Simulation summary

With scalar-relativistic r2SCAN, we obtain for the chromium–lutetium neutral-atom pair in isolation (lowest electronic state found) a relative energy E_rel of the second-lowest vs. the lowest electronic configuration found at 1.8 Å of 0.84 eV, a relative energy E_rel of the second-lowest vs. the lowest electronic configuration found at 2 Å of 0.34 eV, a relative energy E_rel of the second-lowest vs. the lowest electronic configuration found at 2.2 Å of 0.23 eV and a relative energy E_rel of the second-lowest vs. the lowest electronic configuration found at 2.4 Å of 0.41 eV.
Calculations on the manganese–silver neutral-atom pair in isolation (lowest electronic state found) with scalar-relativistic r2SCAN yield a relative energy E_rel of the second-lowest vs. the lowest electronic configuration found at 0.7 Å of 0.86 eV, a relative energy E_rel of the second-lowest vs. the lowest electronic configuration found at 0.9 Å of 0.92 eV, a relative energy E_rel of the second-lowest vs. the lowest electronic configuration found at 1 Å of 0.57 eV, a relative energy E_rel of the second-lowest vs. the lowest electronic configuration found at 1.1 Å of 0.11 eV, a relative energy E_rel of the second-lowest vs. the lowest electronic configuration found at 1.2 Å of 0.22 eV and a relative energy E_rel of the second-lowest vs. the lowest electronic configuration found at 1.3 Å of 0.68 eV.
Calculations on the helium–sodium neutral-atom pair in isolation (lowest electronic state found) with scalar-relativistic r2SCAN yield a relative energy E_rel of the second-lowest vs. the lowest electronic configuration found at 0.45 Å of 0.78 eV and a relative energy E_rel of the second-lowest vs. the lowest electronic configuration found at 0.5 Å of 0.87 eV.
Calculations on an isolated pair of neutral Ne and Sn atoms (lowest electronic state found) with scalar-relativistic r2SCAN yield a relative energy E_rel of the second-lowest vs. the lowest electronic configuration found at 0.4 Å of 0.28 eV, a relative energy E_rel of the second-lowest vs. the lowest electronic configuration found at 0.45 Å of 0.53 eV, a relative energy E_rel of the second-lowest vs. the lowest electronic configuration found at 0.8 Å of 0.63 eV, a relative energy E_rel of the second-lowest vs. the lowest electronic configuration found at 0.9 Å of 0.08 eV, a relative energy E_rel of the second-lowest vs. the lowest electronic configuration found at 2.4 Å of 0.69 eV and a relative energy E_rel of the second-lowest vs. the lowest electronic configuration found at 2.6 Å of 0.45 eV.
Calculations on the titanium–gallium neutral-atom pair in isolation (lowest electronic state found) with scalar-relativistic r2SCAN yield a relative energy E_rel of the second-lowest vs. the lowest electronic configuration found at 0.25 Å of 0.52 eV, a relative energy E_rel of the second-lowest vs. the lowest electronic configuration found at 0.3 Å of 0.20 eV, a relative energy E_rel of the second-lowest vs. the lowest electronic configuration found at 0.35 Å of 0.14 eV, a relative energy E_rel of the second-lowest vs. the lowest electronic configuration found at 0.4 Å of 0.62 eV, a relative energy E_rel of the second-lowest vs. the lowest electronic configuration found at 0.45 Å of 0.01 eV and a relative energy E_rel of the second-lowest vs. the lowest electronic configuration found at 0.5 Å of 0.66 eV.
Calculations on the fluorine–ruthenium neutral-atom pair in isolation (lowest electronic state found) with scalar-relativistic r2SCAN yield a relative energy E_rel of the second-lowest vs. the lowest electronic configuration found at 1.1 Å of 0.01 eV, a relative energy E_rel of the second-lowest vs. the lowest electronic configuration found at 1.2 Å of 0.44 eV, a relative energy E_rel of the second-lowest vs. the lowest electronic configuration found at 1.3 Å of 0.61 eV, a relative energy E_rel of the second-lowest vs. the lowest electronic configuration found at 1.4 Å of 0.30 eV, a relative energy E_rel of the second-lowest vs. the lowest electronic configuration found at 1.5 Å of 0.05 eV and a relative energy E_rel of the second-lowest vs. the lowest electronic configuration found at 1.6 Å of 0.15 eV.
Calculations on an isolated pair of neutral K and Co atoms (lowest electronic state found) with scalar-relativistic r2SCAN yield a relative energy E_rel of the second-lowest vs. the lowest electronic configuration found at 1.6 Å of 0.46 eV, a relative energy E_rel of the second-lowest vs. the lowest electronic configuration found at 1.8 Å of 0.90 eV, a relative energy E_rel of the second-lowest vs. the lowest electronic configuration found at 2 Å of 0.47 eV, a relative energy E_rel of the second-lowest vs. the lowest electronic configuration found at 2.2 Å of 0.25 eV and a relative energy E_rel of the second-lowest vs. the lowest electronic configuration found at 2.4 Å of 0.15 eV.
Calculations on the chromium–antimony neutral-atom pair in isolation (lowest electronic state found) with scalar-relativistic r2SCAN yield a relative energy E_rel of the second-lowest vs. the lowest electronic configuration found at 1.8 Å of 0.79 eV, a relative energy E_rel of the second-lowest vs. the lowest electronic configuration found at 2.2 Å of 0.86 eV and a relative energy E_rel of the second-lowest vs. the lowest electronic configuration found at 2.4 Å of 0.66 eV.
With scalar-relativistic r2SCAN, we obtain for the gallium–yttrium neutral-atom pair in isolation (lowest electronic state found) a relative energy E_rel of the second-lowest vs. the lowest electronic configuration found at 2 Å of 0.30 eV, a relative energy E_rel of the second-lowest vs. the lowest electronic configuration found at 2.2 Å of 0.06 eV and a relative energy E_rel of the second-lowest vs. the lowest electronic configuration found at 2.4 Å of 0.09 eV.
Calculations on the helium–scandium neutral-atom pair in isolation (lowest electronic state found) with scalar-relativistic r2SCAN yield a relative energy E_rel of the second-lowest vs. the lowest electronic configuration found at 1.4 Å of 0.12 eV, a relative energy E_rel of the second-lowest vs. the lowest electronic configuration found at 1.5 Å of 0.14 eV, a relative energy E_rel of the second-lowest vs. the lowest electronic configuration found at 1.6 Å of 0.16 eV, a relative energy E_rel of the second-lowest vs. the lowest electronic configuration found at 1.8 Å of 0.20 eV, a relative energy E_rel of the second-lowest vs. the lowest electronic configuration found at 2 Å of 0.17 eV and a relative energy E_rel of the second-lowest vs. the lowest electronic configuration found at 2.2 Å of 0.15 eV.
Calculations on an isolated pair of neutral Ca and Sr atoms (lowest electronic state found) with scalar-relativistic r2SCAN yield a relative energy E_rel of the second-lowest vs. the lowest electronic configuration found at 1.5 Å of 0.06 eV, a relative energy E_rel of the second-lowest vs. the lowest electronic configuration found at 1.6 Å of 0.19 eV, a relative energy E_rel of the second-lowest vs. the lowest electronic configuration found at 1.8 Å of 0.43 eV, a relative energy E_rel of the second-lowest vs. the lowest electronic configuration found at 2 Å of 0.66 eV, a relative energy E_rel of the second-lowest vs. the lowest electronic configuration found at 2.2 Å of 0.64 eV and a relative energy E_rel of the second-lowest vs. the lowest electronic configuration found at 2.4 Å of 0.49 eV.
With scalar-relativistic r2SCAN, we obtain for the beryllium–neon neutral-atom pair in isolation (lowest electronic state found) a relative energy E_rel of the second-lowest vs. the lowest electronic configuration found at 0.05 Å of 0.62 eV, a relative energy E_rel of the second-lowest vs. the lowest electronic configuration found at 0.07 Å of 0.06 eV, a relative energy E_rel of the second-lowest vs. the lowest electronic configuration found at 0.1 Å of 0.56 eV, a relative energy E_rel of the second-lowest vs. the lowest electronic configuration found at 0.125 Å of 0.48 eV, a relative energy E_rel of the second-lowest vs. the lowest electronic configuration found at 0.15 Å of 0.29 eV and a relative energy E_rel of the second-lowest vs. the lowest electronic configuration found at 0.2 Å of 0.05 eV.
Calculations on the boron–gallium neutral-atom pair in isolation (lowest electronic state found) with scalar-relativistic r2SCAN yield a relative energy E_rel of the second-lowest vs. the lowest electronic configuration found at 1.1 Å of 0.15 eV, a relative energy E_rel of the second-lowest vs. the lowest electronic configuration found at 1.2 Å of 0.22 eV, a relative energy E_rel of the second-lowest vs. the lowest electronic configuration found at 1.3 Å of 0.62 eV, a relative energy E_rel of the second-lowest vs. the lowest electronic configuration found at 1.4 Å of 0.79 eV, a relative energy E_rel of the second-lowest vs. the lowest electronic configuration found at 1.5 Å of 0.73 eV and a relative energy E_rel of the second-lowest vs. the lowest electronic configuration found at 1.6 Å of 0.75 eV.
With scalar-relativistic r2SCAN, we obtain for the fluorine–strontium neutral-atom pair in isolation (lowest electronic state found) a relative energy E_rel of the second-lowest vs. the lowest electronic configuration found at 0.25 Å of 0.97 eV, a relative energy E_rel of the second-lowest vs. the lowest electronic configuration found at 0.3 Å of 0.79 eV, a relative energy E_rel of the second-lowest vs. the lowest electronic configuration found at 0.35 Å of 0.11 eV, a relative energy E_rel of the second-lowest vs. the lowest electronic configuration found at 0.4 Å of 0.52 eV, a relative energy E_rel of the second-lowest vs. the lowest electronic configuration found at 0.45 Å of 0.49 eV and a relative energy E_rel of the second-lowest vs. the lowest electronic configuration found at 0.5 Å of 0.44 eV.
With scalar-relativistic r2SCAN, we obtain for an isolated pair of neutral La and Hf atoms (lowest electronic state found) a relative energy E_rel of the second-lowest vs. the lowest electronic configuration found at 2.4 Å of 0.22 eV.
With scalar-relativistic r2SCAN, we obtain for the phosphorus–chromium neutral-atom pair in isolation (lowest electronic state found) a relative energy E_rel of the second-lowest vs. the lowest electronic configuration found at 0.2 Å of 0.70 eV, a relative energy E_rel of the second-lowest vs. the lowest electronic configuration found at 0.5 Å of 0.17 eV, a relative energy E_rel of the second-lowest vs. the lowest electronic configuration found at 0.6 Å of 0.85 eV, a relative energy E_rel of the second-lowest vs. the lowest electronic configuration found at 0.7 Å of 0.06 eV, a relative energy E_rel of the second-lowest vs. the lowest electronic configuration found at 0.8 Å of 0.08 eV and a relative energy E_rel of the second-lowest vs. the lowest electronic configuration found at 0.9 Å of 0.01 eV.
Calculations on the niobium–lanthanum neutral-atom pair in isolation (lowest electronic state found) with scalar-relativistic r2SCAN yield a relative energy E_rel of the second-lowest vs. the lowest electronic configuration found at 1.4 Å of 0.08 eV, a relative energy E_rel of the second-lowest vs. the lowest electronic configuration found at 1.5 Å of 0.51 eV, a relative energy E_rel of the second-lowest vs. the lowest electronic configuration found at 1.6 Å of 0.57 eV, a relative energy E_rel of the second-lowest vs. the lowest electronic configuration found at 1.8 Å of 0.53 eV, a relative energy E_rel of the second-lowest vs. the lowest electronic configuration found at 2 Å of 0.44 eV and a relative energy E_rel of the second-lowest vs. the lowest electronic configuration found at 2.2 Å of 0.03 eV.
With scalar-relativistic r2SCAN, we obtain for the fluorine–rubidium neutral-atom pair in isolation (lowest electronic state found) a relative energy E_rel of the second-lowest vs. the lowest electronic configuration found at 0.3 Å of 0.90 eV, a relative energy E_rel of the second-lowest vs. the lowest electronic configuration found at 0.35 Å of 0.05 eV and a relative energy E_rel of the second-lowest vs. the lowest electronic configuration found at 0.4 Å of 0.83 eV.
With scalar-relativistic r2SCAN, we obtain for the selenium–iridium neutral-atom pair in isolation (lowest electronic state found) a relative energy E_rel of the second-lowest vs. the lowest electronic configuration found at 2 Å of 0.41 eV.
Calculations on the manganese–bromine neutral-atom pair in isolation (lowest electronic state found) with scalar-relativistic r2SCAN yield a relative energy E_rel of the second-lowest vs. the lowest electronic configuration found at 1.3 Å of 0.70 eV, a relative energy E_rel of the second-lowest vs. the lowest electronic configuration found at 1.8 Å of 0.20 eV and a relative energy E_rel of the second-lowest vs. the lowest electronic configuration found at 2 Å of 0.36 eV.
With scalar-relativistic r2SCAN, we obtain for the rubidium–cesium neutral-atom pair in isolation (lowest electronic state found) a relative energy E_rel of the second-lowest vs. the lowest electronic configuration found at 1.3 Å of 0.37 eV, a relative energy E_rel of the second-lowest vs. the lowest electronic configuration found at 1.4 Å of 0.29 eV, a relative energy E_rel of the second-lowest vs. the lowest electronic configuration found at 1.5 Å of 0.36 eV, a relative energy E_rel of the second-lowest vs. the lowest electronic configuration found at 1.6 Å of 0.15 eV, a relative energy E_rel of the second-lowest vs. the lowest electronic configuration found at 1.8 Å of 0.68 eV and a relative energy E_rel of the second-lowest vs. the lowest electronic configuration found at 2.4 Å of 0.96 eV.
With scalar-relativistic r2SCAN, we obtain for the argon–titanium neutral-atom pair in isolation (lowest electronic state found) a relative energy E_rel of the second-lowest vs. the lowest electronic configuration found at 0.6 Å of 0.73 eV, a relative energy E_rel of the second-lowest vs. the lowest electronic configuration found at 0.8 Å of 0.98 eV, a relative energy E_rel of the second-lowest vs. the lowest electronic configuration found at 0.9 Å of 0.77 eV, a relative energy E_rel of the second-lowest vs. the lowest electronic configuration found at 1 Å of 0.77 eV, a relative energy E_rel of the second-lowest vs. the lowest electronic configuration found at 1.1 Å of 0.10 eV and a relative energy E_rel of the second-lowest vs. the lowest electronic configuration found at 1.2 Å of 0.01 eV.
Calculations on an isolated pair of neutral Fe and Sb atoms (lowest electronic state found) with scalar-relativistic r2SCAN yield a relative energy E_rel of the second-lowest vs. the lowest electronic configuration found at 1.1 Å of 0.75 eV, a relative energy E_rel of the second-lowest vs. the lowest electronic configuration found at 1.2 Å of 0.23 eV, a relative energy E_rel of the second-lowest vs. the lowest electronic configuration found at 1.3 Å of 0.03 eV, a relative energy E_rel of the second-lowest vs. the lowest electronic configuration found at 1.4 Å of 0.05 eV, a relative energy E_rel of the second-lowest vs. the lowest electronic configuration found at 1.5 Å of 0.22 eV and a relative energy E_rel of the second-lowest vs. the lowest electronic configuration found at 1.6 Å of 0.31 eV.
Calculations on the phosphorus–lutetium neutral-atom pair in isolation (lowest electronic state found) with scalar-relativistic r2SCAN yield a relative energy E_rel of the second-lowest vs. the lowest electronic configuration found at 1.5 Å of 0.09 eV, a relative energy E_rel of the second-lowest vs. the lowest electronic configuration found at 1.6 Å of 0.14 eV, a relative energy E_rel of the second-lowest vs. the lowest electronic configuration found at 1.8 Å of 0.47 eV, a relative energy E_rel of the second-lowest vs. the lowest electronic configuration found at 2 Å of 0.70 eV and a relative energy E_rel of the second-lowest vs. the lowest electronic configuration found at 2.2 Å of 0.50 eV.